| Formula | Case | Method | Remark | Average Born effective charge of W along the a axis [e] | Average Born dynamical charge of W along b [e] | Average Born effective charge of W along the c axis [e] | Average Born effective charge of O along the a axis [e] | Average Born dynamical charge of O along b [e] | Average Born effective charge of O along the c axis [e] |
|---|---|---|---|---|---|---|---|---|---|
| anatase TiO2 with 1 Zn for Ti and 1 W for Ti in 8 formula units | lowest arrangement found, stress-free, space group P-42m, the ideal anatase cell's axes a ≤ b | PBEsol on r2SCAN+rVV10 geometries | not checked against measurements | 6.35 | 6.35 | 7.28 | -3.06 | -3.06 | -2.68 |